Cd4S2SeTe (P-4m2) | mTASK | conduction-band effective mass 0.18 m_0
RbClF (I4/mmm) | r2SCAN | conduction-band effective mass 1.78 m_0
NaAgTe (P6_3/mmc) | PBEsol (remark: doubtful: the gap is so narrow that the bands may be inverted) | conduction-band effective mass 0.03 m_0
MgIn2GeO6 (R-3) | PBEsol | conduction-band effective mass 0.23 m_0
CsRbLi2S2 (P4mm) | OFR2 (remark: doubtful) | conduction-band effective mass 0.67 m_0
CaPdH6 (R-3m) | PBEsol | conduction-band effective mass 0.32 m_0
Mg4SiGe3N8 (P1) | PBEsol | conduction-band effective mass 0.27 m_0
Cs2KTl3I6 (Cm) | r2SCAN | conduction-band effective mass 0.40 m_0
MgNi2O3 (C2/m) | HSE06 (remark: doubtful) | conduction-band effective mass 1.43 m_0
CdZn3Se3Te (P3m1) | HSE06 | conduction-band effective mass 0.12 m_0
Cs3CuF6 (P-1) | r2SCAN (remark: doubtful) | conduction-band effective mass 2.33 m_0
Cs2SnP2 (Ibam) | HSE06 | conduction-band effective mass 0.24 m_0
CsNa2Sc3Se6 (Cm) | AM05 (remark: doubtful) | conduction-band effective mass 0.79 m_0
CdPb2HgSTe3 (Pm) | r2SCAN | conduction-band effective mass 0.44 m_0
NaAg2AlCl6 (R3) | PBEsol | conduction-band effective mass 0.33 m_0
CaZrHf2O7 (C2) | SOGGA | conduction-band effective mass 0.50 m_0
ordered Mg0.5Hg0.5S (Cm) | r2SCAN | conduction-band effective mass 0.20 m_0
Ba2AlTaO6 (Fm-3m) | LDA | conduction-band effective mass 0.78 m_0
GaAsS4 (I-4) | mBJ | conduction-band effective mass 1.04 m_0
CuLaO2 (R-3m) | r2SCAN+D3(BJ) | conduction-band effective mass 0.40 m_0
Na6OTe2 (P-3m1) | PBEsol | conduction-band effective mass 0.18 m_0
Li2CdSiSeSTe2 (Cm) | r2SCAN (remark: doubtful) | conduction-band effective mass 0.28 m_0
Ag4Ge2S4TeSe (Cm) | PBEsol | conduction-band effective mass 0.07 m_0
PbHg3TeSe3 (Cm) | r2SCAN (remark: doubtful: two programs disagree under PBEsol) | conduction-band effective mass 0.30 m_0
ZnAgVO4 (I-4) | PBEsol | conduction-band effective mass 1.17 m_0
LiMgAuSe2 (Pccm) | TASK | conduction-band effective mass 0.51 m_0
KBrF2 (P6_3/mmc) | PBEsol | conduction-band effective mass 1.05 m_0
InGa3Te2Se2 (R3m) | SCAN+rVV10 | conduction-band effective mass 0.10 m_0
CsLiMgS2 (I-4m2) | r2SCAN | conduction-band effective mass 0.46 m_0
NaLaTe2 (R-3m) | PBEsol | conduction-band effective mass 0.46 m_0
RbAgPo (P4/nmm) | r2SCAN | conduction-band effective mass 0.10 m_0
Ba6MgZnS8 (R32) | r2SCAN+rVV10 | conduction-band effective mass 0.87 m_0